Q: What does RPBE on r2SCAN geometries give for Pt_Ni substitutional defect in amorphous Ni50Zr50 (averaged over sites) (remark: the same calculation in r2SCAN missed its lab check; a learned potential made the glass; only 2 sites gave a value; sites were chosen for an easy hop of the host's atom)?
A: The relative activation energy for vacancy hopping vs Ni (barrier difference less binding) is -0.15 eV.

Q: What does r²SCAN give for Cr on Si's site in Ti5Si3 (space group P63/mcm)?
A: The Cr magnetic moment is 2.39 Bohr magnetons, the Ω_rel is 2.8 Å³, the shortest Cr-Ti interatomic distance is 2.60 Å and the shortest Cr-Si interatomic distance is 2.84 Å.

Q: What does r²SCAN give for an In atom (bonded to 6 O; 3.33 Å from the defect) at an O vacancy holding one H (charge +1; as H on metal; the missing O was bonded to 2 In and 2 Zn; nearest metals Zn at 1.9 Å, In at 2.1 Å, In at 2.2 Å, Zn at 2.3 Å and Zn at 3.0 Å) in non-crystalline In-Zn oxide of metal composition In:Zn = 1:1 (remark: not checked against measurements; a learned potential made the glass; without the cell's charged background, about 0.2 eV higher per unit of positive charge; with the core hole its sign may differ)?
A: The In 1s XPS binding energy shift (initial-state approximation) referenced to the mean of all In sites in the defect-free film is -0.42 eV and the change in the atom's initial-state In 1s binding energy on introducing the defect is -0.01 eV.

Q: What does RPBE give for an individual Fe atom on the (111) surface of Au (remark: the same calculation in r2SCAN+rVV10 missed its lab check on barriers)?
A: The activation energy for adatom hopping along the easiest direction is 0.086 eV.

Q: What does GGA-PBEsol give for an Hf monomer at an A step, the kind with square microfacets, on Hf(0001) (remark: the same calculation in r2SCAN+rVV10 missed its lab check on metal adatoms)?
A: The ΔE_ads at the bottom of the step, from the free atom (negative for exothermic adsorption) is -6.525 eV.

Task: estimate the PBEsol ΔSCF on r2SCAN+rVV10 geometries result for a W atom (in Cl3H3N2W; bonded to N and 3 Cl, and to N of the surface) of the adsorbed product of the step N-WCl4* + N2H4 → N-WCl3(NHNH2)* + HCl (earlier: WCl5 binds at N-H and loses Cl as HCl) on Si3N4(0001) (β phase, NH2: 6.0 nm⁻², NH: 6.0 nm⁻²) (at a coverage of 0.67/nm²) (remark: its lab check passed, but had no case like this; its calibration, in a metal, may not carry over; the product may have lower forms; about the mean of a spin-split line; less sure for a transition metal in a compound).
Answer: W 4f7/2 binding energy (referenced to the vacuum level of the adsorbate-free surface, calibrated to one measured line) 36.76 eV

Task: estimate the r²SCAN result for a defect-free Si-O bonding site near the interface of an a-HfO2 film on a-SiO2 (model 2) (0.7 Å into the amorphous SiO2 from interface 1, total charge 0, reaction: Si-O + H2 → Si-H + H-O) (remark: one path at one site in one model; an end point may not be fully relaxed; may include a change elsewhere in the stack; not checked against measurements).
Answer: energy of the initial state with respect to the neutral site plus free H2 -0.06 eV, energy at the top of the minimum-energy path relative to the unreacted neutral site and isolated H2 2.62 eV and final-state energy on the reaction path, measured from the unreacted neutral site and isolated H2 1.99 eV

Task: estimate the PBEsol ΔSCF on r2SCAN+rVV10 geometries result for a surface Al atom (bonded to 3 O, and to I of the adsorbate; 0.2 Å above the adsorbate-free surface's top heavy atom) beside intact adsorbed HI on bare α-Al2O3(0001) (coverage 0.73 per nm²) (remark: its lab check passed, but had no case like this; at best metastable, as a reacted form is lower).
Answer: ΔBE(Al 2p3/2) vs. the substrate peak 0.09 eV

Task: estimate the r²SCAN result for the recoil ejection of O from the surface of rearranged form of bare monoclinic HfO2(001) (kick along the outward normal to the O atom, which has 3 O-Hf bonds to the surface and lies 1.59 Å below the highest atom, 1.06 nm² cell at 0 K).
Answer: ⟨d(O-Hf)⟩ to the surface before the kick 2.10 Å, Bader charge on the kicked O atom before the kick -1.31 e and mean Bader charge on the bonded Hf neighbors before the kick 2.57 e

Task: estimate the HSE06 on r2SCAN geometries result for a Zn atom (bonded to 5 O at 1.93 to 2.41 Å) in non-crystalline In-Zn oxide of metal composition In:Zn = 1:3 (defect-free, melt-quenched sample 6) (remark: such values missed their lab check; a learned potential made the glass).
Answer: ⁶⁷Zn NMR quadrupolar coupling parameter C_Q -26.2 MHz

Q: What does r2SCAN+rVV10 give for the band of the O-H stretch of OH bonded to Si (2 modes per cell) at the reacting site before the step O-H* + Si(nPr)(OMe)3 → O-Si(OMe)3* + C3H8 on OH-terminated amorphous SiO2 (4.1 OH nm⁻²) (1.5 nm² per periodic cell) (remark: such values missed their lab check in r2SCAN+rVV10; one small patch, and a learned potential made the glass)?
A: The harmonic band position averaged over modes with intensities as weights is 3843 1/cm, the fundamental frequency in the Morse oscillator model is 3657 1/cm and the ω_harm (D in place of H) is 2799 1/cm.

Q: What does PBEsol ΔSCF on r2SCAN+rVV10 geometries give for an N atom (in C6H18HfN3; bonded to 2 C and Hf, and to Zr of the surface) of the adsorbed product of the step O-H* + Hf(NMe2)4 → O-Hf(NMe2)3* + HNMe2 on hydroxylated monoclinic ZrO2(001) surface (7.5 bridging OH/nm²) (at a coverage of 0.93/nm²) (remark: its lab check passed, but had no case like this; the product may have lower forms)?
A: The N 1s binding energy (referenced to the vacuum level of the adsorbate-free surface, calibrated to one measured line) is 402.96 eV.

Task: estimate the r2SCAN ΔSCF on HSE06 geometries result for an O atom (bonded to 2 Ga at 1.87 to 1.89 Å and 1 Ti at 2.12 Å; bonded to the added Ti; 4.1 Å into the amorphous InGa3Zn2O8 from the interface) at Ti on Ga's site with added H (charge +2; 2.7 Å into the amorphous InGa3Zn2O8 from the interface) in a stack of a-HfO2 on a-InGa3Zn2O8 (remark: atoms' shifts narrowly missed their lab check; one small model of the interface; includes a wider rearrangement of the stack).
Answer: ΔEB(O 1s) referenced to the average line position inside the a-InGa3Zn2O8 layer without the defect -0.19 eV

Task: estimate the LC-ωPBE-D3(BJ)/SMD//B3LYP-D4 result for HCl-mediated Ga–P bond scission in the GaP model cluster GaCl2(H2O)-PH2 in water (3 more waters included explicitly, 1 mol dm⁻³ etchant with its components already associated, metal first takes up the new ligand) (remark: this method missed its lab check; the vibrations don't confirm a saddle; includes the metal's uptake of water; the metal may hold too few waters).
Answer: ΔG(separated reactants → transition state 2) for forming the Ga–Cl bond at 25 °C 3.5 kJ/mol

Q: What does HSE06 on r2SCAN geometries give for an In atom (neighbours O at 2.05, 2.11, 2.11, 2.13 and 2.28 Å; nearest metal Ga at 2.84 Å; 2.27 Å from the defect) at an O vacancy (charge +2; the missing O was bonded to 1 In, 2 Ga and 1 Zn; nearest metals In at 2.3 Å, Ga at 2.3 Å, Ga at 2.4 Å, Zn at 2.9 Å and Ga at 3.0 Å) in In-Ga-Zn oxide (amorphous, 3:2:1 metal atomic ratio) (remark: such values missed their lab check, which had only other elements; a learned potential made the glass)?
A: The quadrupole coupling constant C_Q of ¹¹⁵In is 303 MHz and the EFG tensor asymmetry is 0.36.

Q: What does GGA-PBEsol give for chromium at the Σ5 (310)[001] symmetric tilt grain boundary in fcc iridium (solute coverage of one atom per 0.94 nm²) (remark: only its sign in r2SCAN was checked against measurements)?
A: The change in ideal work of separation per segregant atom, Rice-Wang thermodynamic model, segregant at its most favourable site on either fracture surface (negative if embrittling) is -0.06 eV.

Task: estimate the optB88-vdW//rev-vdW-DF2 result for the reaction Cu(Cp)* → Cu(cyclo[CCHCHCHCH])* + H* on Al/Cu-terminated θ-CuAl2(101) (remark: the same calculation in rev-vdW-DF2 missed its lab check).
Answer: activation energy (Ea) relative to the adsorbed reactant state 1.49 eV

Task: estimate the r²SCAN result for the point defect Pt_In in ordered In0.5Al0.5P (space group #115) (remark: this charge state isn't settled).
Answer: nearest-neighbor Pt-P distance (charge state -1) 2.38 Å and Δr(Pt) from the lattice site, q = -1 0.02 Å

Q: What does LAK on r2SCAN geometries give for an O atom (bonded to 1 In, 2 Ga and 1 Zn; 3.03 Å from the defect) at an O vacancy holding one H (charge +1; as H on metal; the missing O was bonded to 3 In; nearest metals In at 2.1 Å, In at 2.2 Å, In at 2.6 Å, Ga at 2.7 Å and Ga at 3.2 Å) in In-Ga-Zn oxide (amorphous, 2:1:3 metal atomic ratio) (remark: such values missed their lab check; a learned potential made the glass)?
A: The oxygen-17 quadrupolar coupling C_Q is -1.93 MHz.

Q: What does rev-vdW-DF2 give for solid SbBr3 (molecular crystal, space group Pnma, 4 formula units per primitive cell) (remark: this method missed its lab check on differences between like compounds; probably too high, as the crystal has no thermal expansion or disorder; the crystal's vibrations may need more k-points)?
A: The ΔS_sub(298 K, 1 bar) is 175 J/(mol K).

Task: estimate the LAK on r2SCAN geometries result for an O atom (bonded to 1 In and 3 Ga; 2.92 Å from the defect) at an O vacancy holding two H (charge +2; as one H on metal and a hydroxyl; the missing O was bonded to 1 In, 1 Ga and 1 Zn; nearest metals Ga at 2.0 Å, In at 2.2 Å, Zn at 2.2 Å, Ga at 3.2 Å and Ga at 3.8 Å) in In-Ga-Zn oxide (amorphous, 1:4:1 metal atomic ratio) (remark: such values missed their lab check; a learned potential made the glass).
Answer: oxygen-17 quadrupolar coupling C_Q 2.17 MHz

Q: What does GGA-PBEsol give for substitutional Ag on the Si site at the Si-terminated CoSi2(111)/β-Si3N4(0001) coincidence interface (solute coverage 1 atom per 0.49 nm², 4:1 coincidence cell, 0° rotation, Si3N4 strained -1.2% and -1.2%) (remark: the same calculation in r2SCAN missed its lab check; an idealized interface, with no sites tried inside the Si3N4; depends on the coverage, as the cell is narrow; the fracture surfaces are metastable)?
A: The change in ideal work of separation per segregant atom, Rice-Wang thermodynamic model, segregant on the CoSi2 fracture surface (negative if embrittling) is -0.56 eV.

Task: estimate the r²SCAN result for tetragonal (P42/nmc) Hf0.5Zr0.5O2 with Ga on 12.5% of the cation sites and compensating vacancies on 3.12% of the O sites (clamped to the polar phase's (111) plane at -2% biaxial strain, in its own lowest orientation, one quasi-random Hf14Zr14Ga4O62 cell) (remark: the same calculation in r2SCAN+rVV10 missed its lab check; the monoclinic phase is strongly distorted; the tetragonal cell is distorted, and is tetragonal only on average).
Answer: energy relative to the monoclinic film -18.4 meV per formula unit

Task: estimate the RPBE//rev-vdW-DF2 result for the elementary step chd* → cyclo[CH2CHCHCHCHCH]* + H* on Mo(110) with coadsorbed CH2CHCH2 at 2.7 per nm² (1.12 nm² cell, chd: 1,3-cyclohexadiene) (remark: the layer rearranges into a higher form than its reference, and a lower one may exist; any barrier to entering the layer is left out).
Answer: transition-state level on the energy profile, with the gas-phase reactant as zero 0.40 eV

Q: What does LAK ΔSCF on r2SCAN geometries give for an O atom (neighbours In at 2.11 Å (which has 5 O), In at 2.18 Å (5 O), In at 2.27 Å (6 O), In at 2.27 Å (6 O); 2.71 Å from the defect) at an O vacancy (charge 0; the missing O was bonded to 4 In; nearest metals In at 2.0 Å, In at 2.1 Å, In at 2.3 Å, In at 2.8 Å and In at 3.4 Å) in amorphous In2O3 (remark: not checked against measurements; a learned potential made the glass; the structure isn't a minimum in HSE06; it may ionize in a larger cell)?
A: The XPS chemical shift ΔEb of the O 1s level relative to its mean in the defect-free film is 0.27 eV.

Q: What does r2SCAN+rVV10 give for a free-standing (101) film of 6 cation layers cut from tetragonal (P42/nmc) ZrO2 (indexed on a 3.6 × 3.6 × 5.2 Å cell, bare, doped with 1 La for Zr and 1 F for O per 45 Å² cell, dopants in the outermost cation layer) (remark: not checked against measurements; the k-mesh can miss a band edge)?
A: The depth of the valence band maximum below the vacuum level of the face near the dopants is 6.72 eV, the ionization potential on the side away from the dopants is 7.15 eV, the electron affinity of the surface near the dopants is 2.48 eV, the electron affinity (E_vac − EC), far face is 2.91 eV and the calculated band gap (counting any surface states) is 4.24 eV.

Q: What does HSE06 (partly with r2SCAN force constants) + T-matrix and Boltzmann transport give for the point defect Sr_Ge in diamond-cubic germanium (defect charge -2, off-center Sr resembling an interstitial next to a vacancy, scattering by free carriers excluded, 1e20 defects per cm³) (remark: the same calculation in r2SCAN missed its lab check on dopants that give free carriers; from a small supercell, whose images affect the defect strongly; rough, as an atom is too loosely held to be harmonic)?
A: The lattice thermal conductivity at room temperature with defect scattering from the mass difference only is 65.4 W/(m K) and the lattice thermal conductivity at room temperature with defect scattering from force-constant changes only is 20.6 W/(m K).

Task: estimate the GGA-PBEsol result for the band of the antisymmetric deformation of CH3 bonded to Si (mixed with the antisymmetric deformation of CH3 bonded to N; 6 modes per cell) at the reacting site after the step SiMe3(NMe2) → SiMe3* + NMe2* on clean Ag(111) (1.2 nm² per periodic cell) (remark: not checked against measurements; the product may have lower forms).
Answer: IR intensity per cell with the field normal to the surface 3.0 km/mol

Q: What does HSE06 on r2SCAN geometries give for Ge (Fd-3m) doped with 1.56 at.% substitutional Zn (6.8×10²⁰ cm⁻³) (regularly spaced neutral dopants, constrained to the pristine r2SCAN cell, no SO coupling, CBM assigned to the L point) (remark: this method missed its lab check; the band edge that is followed isn't the host's outermost in this method)?
A: The calculated band-gap change ΔEg for jellium hole doping of the pure host to the same carrier concentration is -0.029 eV.

Q: What does transition-state theory on RPBE with r2SCAN+rVV10's prefactor give for a single W adatom on Ta(110) with Mg in a quarter of its top layer (remark: not checked against measurements; the adatom is metastable, as it's lower once it enters or rearranges the surface; the added element's arrangement is assumed; the prefactor is assumed, and may be tenfold off)?
A: The kex per path, adatom ↔ surface atom (T = 25 °C) is 0.020 s⁻¹, the kex per path, adatom ↔ surface atom (T = 100 °C) is 15 s⁻¹, the kex per path, adatom ↔ surface atom (T = 250 °C) is 27000 s⁻¹ and the kex per path, adatom ↔ surface atom (T = 400 °C) is 1.8e+06 s⁻¹.

Q: What does PBEsol on r2SCAN+rVV10 geometries give for an MFM capacitor at V = 0 (film: Pca21 Hf0.5Zr0.5O2 (001), both electrodes: TiN (111) with Ti termination) (8 cation planes thick, ordered alloy, rock-salt TiN strained to fit the film, abrupt single-domain model, polarization counted from cubic fluorite, with Ti in place of all the outermost cations at its top interface) (remark: not checked against measurements; sensitive to spin; electrons in the film probably pin an interface's barrier)?
A: The interface-averaged electron Schottky barrier in the up-polarized state minus that in the down-polarized state is -0.06 eV.

Q: What does r2SCAN ΔSCF on r2SCAN+rVV10 geometries give for an N atom (bonded to C and Ta) of intact adsorbed Ta(NtBu)(NEt2)3 on bare, unpassivated NiSi(010) (space group No. 62, Pnma setting, b shortest) (at a coverage of 0.44/nm²) (remark: not checked against measurements; the thin slab distorts; the surface is metastable, as it has a lower form; a charge-transfer final state, so the main line may lie higher)?
A: The core-level N 1s binding-energy shift (relative to N bonded to C and Ta in gaseous Ta(NtBu)(NEt2)3, after adding the adsorbate-free surface's work function) is 0.35 eV and the final-state (screening) part of the N 1s shift (relative to N bonded to C and Ta in gaseous Ta(NtBu)(NEt2)3, after adding the adsorbate-free surface's work function) is -1.56 eV.